formula, symmetry, theory, result
triclinic C15H17N3O, "P-1, triclinic", r²SCAN+rVV10, stiffness coefficient c24 -0.2 GPa; stiffness coefficient c25 1.2 GPa; stiffness coefficient c26 -3.1 GPa; stiffness coefficient c34 0.0 GPa; stiffness coefficient c35 -1.6 GPa; stiffness coefficient c36 0.9 GPa
orthorhombic Zr3NiO, "Cmcm, orthorhombic", r²SCAN, stiffness coefficient c11 287 GPa; stiffness coefficient c12 114 GPa; stiffness coefficient c13 102 GPa; stiffness coefficient c22 260 GPa; stiffness coefficient c23 99.7 GPa; stiffness coefficient c33 281 GPa
monoclinic InPS4, "P2_1/c, monoclinic", r²SCAN+rVV10, stiffness coefficient c11 21.8 GPa; stiffness coefficient c12 10.1 GPa; stiffness coefficient c13 13.6 GPa; stiffness coefficient c22 31.1 GPa; stiffness coefficient c23 12.5 GPa; stiffness coefficient c33 19.4 GPa
monoclinic PS2, "P2_1, monoclinic", r²SCAN+rVV10, stiffness coefficient c46 -1.5 GPa
orthorhombic MgNiGe, "Pnma, orthorhombic", r²SCAN, stiffness coefficient c11 172 GPa; stiffness coefficient c12 40.3 GPa; stiffness coefficient c13 75.5 GPa; stiffness coefficient c22 209 GPa; stiffness coefficient c23 87.3 GPa; stiffness coefficient c33 184 GPa
monoclinic HfV2O6, "C2/m, monoclinic", r²SCAN+U, stiffness coefficient c46 23.1 GPa
monoclinic Ca8RhZn2, "C2/m, monoclinic", r²SCAN, stiffness coefficient c44 9.4 GPa; stiffness coefficient c55 8.3 GPa; stiffness coefficient c66 12.5 GPa; stiffness coefficient c15 -5.5 GPa; stiffness coefficient c25 1.3 GPa; stiffness coefficient c35 -2.1 GPa
rhombohedral Mg3MoO6, "R3, rhombohedral", r²SCAN, stiffness coefficient c15 -5.3 GPa
orthorhombic BaLaBiO4, "Imma, orthorhombic", r²SCAN, stiffness coefficient c44 38.0 GPa; stiffness coefficient c55 31.9 GPa; stiffness coefficient c66 15.8 GPa
monoclinic La2Sc, "C2/m, monoclinic", r²SCAN, stiffness coefficient c46 -4.9 GPa
Nb2V3As2, C2/m, r²SCAN, stiffness coefficient c11 292 GPa; stiffness coefficient c12 143 GPa; stiffness coefficient c13 124 GPa; stiffness coefficient c22 278 GPa; stiffness coefficient c23 158 GPa; stiffness coefficient c33 252 GPa
monoclinic La3YNi2, "C2/m, monoclinic", r²SCAN, stiffness coefficient c11 47.1 GPa; stiffness coefficient c12 29.1 GPa; stiffness coefficient c13 21.3 GPa; stiffness coefficient c22 54.6 GPa; stiffness coefficient c23 29.0 GPa; stiffness coefficient c33 50.9 GPa
α-Nd2S3, -, r²SCAN, stiffness coefficient c11 113 GPa; stiffness coefficient c12 56.2 GPa; stiffness coefficient c13 60.0 GPa; stiffness coefficient c22 152 GPa; stiffness coefficient c23 52.5 GPa; stiffness coefficient c33 121 GPa
YBiCr2O6, R3, r²SCAN+U, stiffness coefficient c15 1.5 GPa
K4Nb2Si8O23, P-1, r²SCAN, stiffness coefficient c45 -7.7 GPa; stiffness coefficient c46 -2.0 GPa; stiffness coefficient c56 1.0 GPa
triclinic C20H32Ag2N6O6P2, "P-1, triclinic", r²SCAN+rVV10, stiffness coefficient c24 5.0 GPa; stiffness coefficient c25 -1.9 GPa; stiffness coefficient c26 -3.8 GPa; stiffness coefficient c34 -1.2 GPa; stiffness coefficient c35 -1.3 GPa; stiffness coefficient c36 0.1 GPa
tetragonal Ir5Sn6Bi, "I4mm, tetragonal", r²SCAN, stiffness coefficient c11 242 GPa; stiffness coefficient c12 125 GPa; stiffness coefficient c13 94.0 GPa; stiffness coefficient c33 247 GPa; stiffness coefficient c44 55.7 GPa; stiffness coefficient c66 93.0 GPa
monoclinic Y3NiPt2, "P2_1/m, monoclinic", r²SCAN, stiffness coefficient c11 143 GPa; stiffness coefficient c12 97.7 GPa; stiffness coefficient c13 67.4 GPa; stiffness coefficient c22 133 GPa; stiffness coefficient c23 89.7 GPa; stiffness coefficient c33 119 GPa
rhombohedral Y3ScRu8, "R3m, rhombohedral", r²SCAN, stiffness coefficient c11 226 GPa; stiffness coefficient c12 153 GPa; stiffness coefficient c13 139 GPa; stiffness coefficient c33 239 GPa; stiffness coefficient c44 26.1 GPa; stiffness coefficient c14 -16.7 GPa
orthorhombic HfMoB2, "Amm2, orthorhombic", r²SCAN, stiffness coefficient c11 541 GPa; stiffness coefficient c12 150 GPa; stiffness coefficient c13 119 GPa; stiffness coefficient c22 485 GPa; stiffness coefficient c23 147 GPa; stiffness coefficient c33 455 GPa
MnSn2O6, P42/mnm, r²SCAN+U, stiffness coefficient c11 273 GPa; stiffness coefficient c12 188 GPa; stiffness coefficient c13 147 GPa; stiffness coefficient c33 459 GPa; stiffness coefficient c44 111 GPa; stiffness coefficient c66 211 GPa
monoclinic C7H16NPSi, "P2_1/m, monoclinic", r²SCAN+rVV10, stiffness coefficient c11 17.7 GPa; stiffness coefficient c12 1.9 GPa; stiffness coefficient c13 6.6 GPa; stiffness coefficient c22 15.6 GPa; stiffness coefficient c23 3.1 GPa; stiffness coefficient c33 17.1 GPa
monoclinic B8O, "Pm, monoclinic", r²SCAN, stiffness coefficient c44 213 GPa; stiffness coefficient c55 230 GPa; stiffness coefficient c66 163 GPa; stiffness coefficient c15 -5.1 GPa; stiffness coefficient c25 -21.0 GPa; stiffness coefficient c35 -1.0 GPa
orthorhombic RuOF3, "P2_12_12_1, orthorhombic", r²SCAN, stiffness coefficient c11 44.2 GPa; stiffness coefficient c12 23.8 GPa; stiffness coefficient c13 8.0 GPa; stiffness coefficient c22 132 GPa; stiffness coefficient c23 36.3 GPa; stiffness coefficient c33 86.0 GPa